- Al5InAsSb5 (Cm, #8): r²SCAN hole effective mass (harmonic mean over directions) 0.188 m_e
- SnPtS4 (C2/m, #12), +3% uniaxial deformation along [001], cell otherwise fixed: PBE+D3(BJ) hole effective mass (harmonic mean over directions) 0.860 m_e, strain energy per atom 8.440 meV per atom, uniaxial stress (+ tensile, − compressive) 4.334 GPa
- perovskite calcium hafnate, biaxial ε_∥ = +1%, (100) plane: DFT-LDA hole effective mass (harmonic mean over directions) 0.805 m_e, strain energy per atom 2.256 meV per atom, mean biaxial stress (tension positive) 3.207 GPa
- Pb2SrCaTi4O12 (I4/mmm, #139): DFT-LDA (remark: doubtful) hole effective mass (harmonic mean over directions) 1.269 m_e
- cubic silver oxide (Pn-3m, #224): r²SCAN (remark: doubtful: the gap is so narrow that the bands may be inverted) hole effective mass (harmonic mean over directions) 0.530 m_e
- SnGeSi6O16 (C2, #5), biaxial ε_∥ = -2%, (010) plane: PBE+D3(BJ) hole effective mass (harmonic mean over directions) 2.983 m_e
- PbSrZr2O6 (P4/mmm): GGA-PBE (remark: doubtful) hole effective mass (harmonic mean over directions) 1.531 m_e
- Al4Se3S (P3m1, #156): rev-vdW-DF2 hole effective mass (harmonic mean over directions) 0.463 m_e
- 24R-silicon carbide, pressure: 8 GPa: r²SCAN hole effective mass (harmonic mean over directions) 0.607 m_e; vs experiment: SiC (6H, P63mc): hole mass = 1 m_e (p-type, Hall measurements)
- β-silicon nitride (P63/m, #176): GGA-PBEsol hole effective mass (harmonic mean over directions) 0.980 m_e
- boron nitride (F-43m, #216): GGA-PBE hole effective mass (harmonic mean over directions) 0.511 m_e
- HfZrGe2O8 (I-4, #82): GGA-PBE (remark: doubtful) hole effective mass (harmonic mean over directions) 1.421 m_e
- SnSiO4 (P2, #3): mBJ hole effective mass (harmonic mean over directions) 7.518 m_e
- Y3NbO7 (Cmmm, #65), pressure: 10 GPa: PW91 hole effective mass (harmonic mean over directions) 1.507 m_e
- YSc2InN4 (P4mm, #99), pressure: 7.5 GPa: GGA-PBE hole effective mass (harmonic mean over directions) 0.392 m_e
- magnesium metasilicate (Cm, #8): r²SCAN (remark: doubtful) hole effective mass (harmonic mean over directions) 1.636 m_e